Calculated properties

TbAgTe2 (P-421m) / rev-vdW-DF2 (remark: 4f moments left out) / magnetization M 0.0 Bohr magnetons per atom
GaNbO4 (C2/m) / HSE / magnetization M 0.0 Bohr magnetons per atom
Zr3VFe8 (P3m1) / r²SCAN / magnetization M 1.1 Bohr magnetons per atom
ZrPd6Au (P4/mmm) / r²SCAN / magnetization M 0.0 Bohr magnetons per atom